{"compound": "K3PSe3S", "space_group": "Cm", "method": "HSE06+BSE", "binding energy of the lowest zero-momentum exciton [eV]": 1.338}
{"compound": "ScLiSTe", "space_group": "R-3m", "method": "PBE0-1/3", "theoretical band-gap energy [eV]": 3.4}
{"compound": "monoclinic Sr2Sc2O2S3", "space_group": "C2/m", "method": "DFT (r2SCAN)", "density [g/cm³]": 3.672, "mean NN distance [Å]": 2.258, "cell length a [Å]": 12.54, "b [Å]": 3.816, "c [Å]": 9.012, "β (conventional cell) [deg]": 124.4}
{"compound": "hexagonal LaCu2In3", "space_group": "P6/mmm", "method": "DFT (r2SCAN)", "K_0 [GPa]": 78}
{"compound": "orthorhombic ordered Ba0.5Sr0.25Ca0.25", "space_group": "Pmmm", "method": "PET-MAD-S 1.6 (machine-learned potential)", "E_form [eV atom⁻¹]": 0.0}
{"compound": "tetragonal ordered HgSe0.5S0.5", "space_group": "P-4m2", "method": "Stillinger-Weber (force field)", "excess enthalpy over a mechanical mixture of F-43m HgSe and F-43m HgS [meV atom⁻¹]": 3.658}
{"compound": "hexagonal Ni3CuSi2", "space_group": "P6/mmm", "method": "DFT (r2SCAN)", "density [g/cm³]": 6.457, "mean NN distance [Å]": 2.338, "cell length a [Å]": 4.891, "c [Å]": 3.672, "average of the 6 shortest interatomic distances from the Cu site [Å]": 2.445}
{"compound": "orthorhombic In3AlP3Sb", "space_group": "Pmm2", "system": "+2% biaxial strain parallel to (100)", "method": "DFT (r2SCAN)", "volume [Å^3/atom]": 27}